crystal	case	method	remark	one-third of the trace of the ⁵⁹Co hyperfine tensor [MHz]	anisotropic ⁵⁹Co hyperfine parameter b (A∥ = a + 2b) [MHz]
c-Si	B$_\text{Si}$–Co$_\text{i}$ center, charge 0, spin 1, about C3v symmetry, nucleus: Co with 1 B at 2.17 Å and 9 Si at 2.44 to 2.79 Å, part of the defect and with the most spin	DD-PBE0 on HSE06 geometries	transition-metal guests' couplings missed their lab check; the orbital term is left out, and may be large	-113	6.42